Q: What does r2SCAN+rVV10 give for the (152) face of Zn5Te4Se in No. 44?
A: The surface energy per unit area is 0.45 J m-2.

Task: estimate the r²SCAN result for the (0001) face of In12Au7Ba2 in No. 174.
Answer: surface energy per unit area 0.59 J m-2

Q: What does r²SCAN give for RuScCa2O6 in No. 14?
A: The site magnetic moment (max.) is 1.57 μB, the magnetic polarization J is 0.00 T and the min(E_non-FM) − E_FM is -40 meV per magnetic atom.

Task: estimate the r²SCAN result for the (0001) face of Co3U2Si in No. 194.
Answer: surface energy per unit area 2.16 J m-2

Task: estimate the r²SCAN result for Ba3Si6O9N4 in No. 143.
Answer: compression modulus 93 GPa

Task: estimate the TASK result for Be2C in No. 225.
Answer: theoretical band-gap energy 1.73 eV

Q: What does r2SCAN+rVV10, for the best-conducting or the mean polarisation give for La10C4I15 in No. 2 (remark: above a zero of ε1 at 0.30 eV that is too damped to count)?
A: The lowest plasmon energy (best-conducting or mean polarization) is 14.20 eV.

Q: What does r2SCAN+rVV10 give for Sn2AgCoSc2 in No. 156?
A: The atomic volume is 19.8 A^3/atom.

Task: estimate the r2SCAN+rVV10 result for Ca3Mg4Sn4 in Immm.
Answer: shear modulus of elasticity 32 GPa and modulus of elasticity 78 GPa

Q: What does r2SCAN+U give for SnMnCaO4 in No. 26?
A: The net spin moment is 0.00 μB/atom.

Task: estimate the LDA result for La4As3S in Cmmm.
Answer: shear modulus of elasticity 46 GPa and modulus of elasticity 115 GPa

Task: estimate the Ziman's formula (on r2SCAN's electron-phonon coupling, with PBEsol's spin-orbit correction) result for Bi2PdLi in No. 164.
Answer: (1/ρ)(dρ/dT) of the phonon-limited resistivity at 300 K in r2SCAN with any SOC correction 0.345 % per K

Q: What does r2SCAN+U give for MnPtTeO6 in P-31c?
A: The atomic volume is 11.8 A^3/atom.

Q: What does r2SCAN+rVV10 give for the (021) face of Bi4Ba8O3 in No. 5?
A: The surface energy per unit area is 0.55 J m-2.

Task: estimate the r²SCAN result for Mg4Sb2O9 in No. 165.
Answer: compression modulus 156 GPa

Q: What does HSE06 give for Mg4Te3S in No. 25?
A: The heat of formation is -1.14 eV per atom.

Q: What does r²SCAN give for La3As2Cl in No. 71?
A: The shear modulus of elasticity is 35 GPa and the modulus of elasticity is 89 GPa.

Task: estimate the r²SCAN result for YC in No. 12.
Answer: intrinsic (phonon-limited) resistivity along the easy transport direction at 300 K 45.70 micro-ohm cm

Q: What does r²SCAN give for TaS in P-6m2?
A: The shear modulus of elasticity is 104 GPa and the modulus of elasticity is 269 GPa.

Task: estimate the r²SCAN result for Sc4P3Se in No. 65.
Answer: line resistivity at 8 nm linewidth and 300 K (square cross-section, r2SCAN with any spin-orbit coupling correction) 30.4 micro-ohm cm, Drude momentum relaxation time of electrons at 300 K in r2SCAN, with any spin-orbit coupling correction included 21.4 fs, phonon-limited resistivity at 77 K from the Ziman formula (r2SCAN, including any spin-orbit correction) 1.22 micro-ohm cm, bare plasma frequency from the r2SCAN functional, after any correction for spin-orbit effects 3.98 eV, (1/ρ)(dρ/dT) of the phonon-limited resistivity at 300 K in r2SCAN with any SOC correction 0.406 % per K and ρ_max/ρ_min over crystal directions 1.06

Q: What does r²SCAN give for the (100) face of La2SrO4 in No. 227 (remark: may be polar)?
A: The surface energy per unit area is 1.12 J m-2.

Task: estimate the r2SCAN+rVV10 result for Sc3BO6 in No. 36.
Answer: density 4.01 g/cm3, E_hull (compound itself excluded from the hull) 50 meV atom⁻¹ and E_coh 7.15 eV per atom

Q: What does r²SCAN give for Pr3Ca3Si4 in No. 38?
A: The electron-phonon resistivity at 300 K is 123.8 micro-ohm cm.

Q: What does r²SCAN give for Mn2CaP2 in No. 164?
A: The MFP below which phonons contribute 50% of κ_lat at 300 K (r²SCAN, BTE) is 67.6 nm and the relative weight of four-phonon processes in the scattering of heat-conducting phonons at 300 K (r2SCAN Boltzmann transport) is 4.2 %.

Q: What does r²SCAN give for Al3Ru in No. 136?
A: The ε_∞ (r2SCAN) is 17.43.

Task: estimate the r²SCAN result for In2Li7 in No. 164.
Answer: heat of formation -0.26 eV per atom

Q: What does HSE06 give for Na2PO3 in No. 12?
A: The theoretical minimum direct band gap is 6.43 eV, the density is 2.55 g/cm3 and the E_hull (compound itself excluded from the hull) is 37 meV atom⁻¹.

Q: What does G₀W₀@PBEsol give for Ti3Ru4Si in Im-3m (start: PBEsol)?
A: The inelastic lifetime τ of 2 eV electrons from PBEsol-based G0W0 is 10.9 fs, the inelastic mean free path λ for electrons at 2 eV from one-shot GW with a PBEsol starting point is 2.8 nm, the hole lifetime at 2 eV (G0W0 on PBEsol) is 18.5 fs, the hole inelastic mean free path at 2 eV (G0W0 on top of PBEsol) is 5.1 nm and the inelastic mean free path λ for electrons at 5 eV from one-shot GW with a PBEsol starting point is 1.1 nm.

Q: What does r²SCAN give for Li4CaP2 in R-3m?
A: The compression modulus is 47 GPa.

Q: What does r²SCAN give for Ga3CuLi4 in No. 160 (spin-orbit: if heavy)?
A: The line resistivity at 8 nm linewidth and 300 K (square cross-section, r2SCAN with any spin-orbit coupling correction) is 21.5 micro-ohm cm.

Q: What does r²SCAN give for the (101) face of InCd11 in No. 141?
A: The surface energy per unit area is 0.53 J m-2.

Q: What does HSE06 give for Ag2O3 in No. 43 (temperature: 300)?
A: The largest principal value of the lattice thermal conductivity tensor at 300 K (HSE06, phonon BTE) is 42.64 W m-1 K-1, the average lattice thermal conductivity without isotope scattering at 300 K from the Boltzmann transport equation using HSE06 is 30.91 W m-1 K-1, the fractional four-phonon scattering rate Γ_4/Γ_tot of heat-carrying phonons at 300 K from the HSE06 Boltzmann transport equation (BTE) is 4.9 %, the phonon MFP at 50% of cumulative κ_L at 300 K from the HSE06 Boltzmann transport equation is 111.7 nm, the HSE06 lattice thermal conductivity in the a direction at 300 K from the phonon BTE is 42.64 W m-1 K-1 and the κ_L along b at 300 K (BTE, HSE06) is 31.56 W m-1 K-1.